According to MEAM (force field), tetragonal CoNiAl2 (space group P4/mmm, tetragonal) (shear strain of +3% between the [100] and [001] directions) has an energy relative to the unstrained cell of 4.139 meV/atom and a shear stress of 3.735 GPa.

According to PBEsol, CoNi3Si8 (space group Pm-3m) (+1.5% biaxial strain in the (001) plane) has a density of 4.898 g/cm³, a mean distance to the nearest neighbour of 2.319 Å, a shortest distance from Ni to its first shell of neighbours of 2.336 Å, a longest distance from Ni to its first shell of neighbours of 2.339 Å and a strain normal to the (001) plane of -1.537 %.

According to PBE+D3(BJ), trigonal VSnS2Se2 (space group P3m1, trigonal) has a density of 5.144 g/cm³, a mean distance to the nearest neighbour of 2.520 Å, a lattice constant a of 3.553 Å, a lattice constant c of 11.56 Å and a mean distance from the V site to its 6 nearest neighbours of 2.477 Å.

According to PET-OMAD-S (machine-learned potential), La2CrO6 (space group I-42m) has a lowest optical phonon at the zone centre (negative if imaginary) of -65.37 cm⁻¹.

At the PET-OMat-S (machine-learned potential) level, cubic LiPb (space group Fd-3m, cubic) shows a formation energy of -0.2 eV/atom. Experimentally, LiPb (ζ) has a formation enthalpy of -61.2 kJ/mol, or -0.317 eV/atom.

At the PBEsol level, orthorhombic YSc2InN4 (space group Pmm2, orthorhombic) ((001)-plane biaxial strain: +2%) shows a calculated band gap of 0.6 eV.

According to PBEsol, monoclinic Hf6CN5 (space group C2/m, monoclinic) has a density of states within about 0.4 eV of the Fermi level of 0.254 states/eV per atom.

At the PBEsol level, cubic CaMgGe (space group F-43m, cubic) (biaxially strained by -3% in the (111) plane, cell otherwise fixed) shows a lowest optical phonon at the zone centre (negative if imaginary) of 217.1 cm⁻¹.

According to PET-OMat-S (machine-learned potential), HfZr5N6 (space group P2/m) has a formation energy of -1.8 eV/atom.

At the r2SCAN level, monoclinic CaBaHfZrO6 (space group Pm, monoclinic) (uniaxial strain ∥ [100]: +3%) shows a lattice constant a of 6.019 Å, a lattice constant b of 4.095 Å, a lattice constant c of 5.824 Å, a density of 6.285 g/cm³, a mean distance to the nearest neighbour of 2.148 Å and a shortest distance from O to its first shell of neighbours of 2.008 Å.

According to Stillinger-Weber (force field), trigonal ordered Cd0.5Hg0.5Se (space group P3m1, trigonal) (uniaxial strain ∥ [1-100]: +0.75%) (remark: without LO-TO splitting) has a highest zone-center phonon of 249 cm-1.

According to PBEsol, rhombohedral Zr3Si3N8 (space group R3, rhombohedral) has a volume of 12 Å³/atom.